Simulation summary

PET-OMat-S (machine-learned potential) predicts that hexagonal HgScAu (P-62m) has a ΔH$_f$ of -0.53 eV per atom.

PBEsol gives tetragonal IrRh$_6$Cd (P4/mmm) a ΔH$_f$ of 0.01 eV per atom.

HSE06 predicts that monoclinic Pb$_2$MgSTeSe (Cm) (remark: doubtful: it includes the strain energy of another functional's geometry) has a ΔH$_f$ of -0.73 eV per atom.

HSE06 gives AuPt2CoGe2 (P-6m2) (remark: doubtful: it includes the strain energy of another functional's geometry) a ΔH$_f$ of 0.13 eV per atom.

PBEsol predicts that orthorhombic CdPb$_3$S$_3$Se (Pmmm) has a ΔH$_f$ of -0.50 eV per atom.

mBEEF gives trigonal Ta$_4$MoSi$_3$C$_8$ (P3m1) a ΔH$_f$ of 0.12 eV per atom.

r2SCAN gives Cs2MgGeS4 (I-42m) a ΔH$_f$ of -1.21 eV per atom.

PET-OMAD-S (machine-learned potential) gives trigonal Hf$_3$TaP$_4$ (P3m1) a ΔH$_f$ of -1.21 eV per atom.

optPBE-vdW gives tetragonal Ni$_5$CuP (P4/mmm) a ΔH$_f$ of -0.19 eV per atom.

PBEsol gives monoclinic W$_2$Mo$_2$CrC$_5$ (Cm) a ΔH$_f$ of -0.17 eV per atom.

SCAN+rVV10 gives rhombohedral CO$_2$ (R-3c) (remark: doubtful: it includes the strain energy of another functional's geometry) a ΔH$_f$ of -1.36 eV per atom.

vdW-DF-cx gives Sc2FeAl4Sn2 (I4/mmm) a ΔH$_f$ of -0.50 eV per atom.

PBEsol predicts that tetragonal CuAl$_3$As$_2$Se$_2$ (P-4m2) has a ΔH$_f$ of -0.51 eV per atom.

r2SCAN gives rhombohedral Hf$_2$VNi$_3$ (R-3m) a ΔH$_f$ of -0.34 eV per atom.

LDA predicts that orthorhombic Zr$_2$Sn (Pnma) has a ΔH$_f$ of -0.56 eV per atom.

PBEsol gives monoclinic Sr$_2$Cu$_2$SnSe$_5$ (C2/m) a ΔH$_f$ of -0.95 eV per atom.